With r²SCAN, we obtain for Am2Cs2O7Ra (I4/mmm, No. 139) a volume of 18.8 Å³ per atom.
Calculations on Sb2Ti5V (P-4m2, No. 115) with r²SCAN yield an electrons per atom (filled shells, Sb 5p) of 3.8 and a band centre from the Fermi level (filled shells, Sb 5p) of -4.18 eV.
With r²SCAN, we obtain for MnRh2Zn (P4/mmm, No. 123) a volume of 13.6 Å³ per atom.
With r²SCAN, we obtain for Ca3RuGa3 (C2/m) a volume of 23.5 Å³ per atom.